Calculated properties

zirconium niobium cobalt germanide (ZrNb2Co4Ge4) [Immm] / SevenNet-0 (machine-learned potential) / transverse speed of sound in a polycrystal 2.270 km/s / elastic Debye temperature 312.9 K
intermetallic ScHfZr5Ti [Amm2] / MACE-MPA-0 (machine-learned potential) / transverse speed of sound in a polycrystal 2.454 km/s / elastic Debye temperature 290.0 K